formula; space group; method; remark; result
La3Zn2Al3; Cmcm; DFT-r2SCAN; -; magnetic moment 0.00 μB/atom
P2/c ScTaO4(110) on C2221 Y3TaO7(100); -; r2SCAN+rVV10 with HSE06 band edges; -; "valence band offset of ScTaO4 with respect to Y3TaO7 -1.02 eV; conduction band offset of ScTaO4 with respect to Y3TaO7 -0.289 eV"
Fd-3m La2Hf2O7(110) on F-43m AlP(110); -; r2SCAN+rVV10 with HSE06 band edges; -; "valence band offset of La2Hf2O7 with respect to AlP -2.21 eV; conduction band offset of La2Hf2O7 with respect to AlP 1.43 eV"
Co(0001) coating on LiNbO3(11−20); -; r2SCAN+rVV10; this method failed a lab check: a work of adhesion's change between two substrates; "separation work 1.27 J m⁻²; Wad (capped at 2γ_metal) 1.27 J m⁻²; Young contact angle θY 120 °"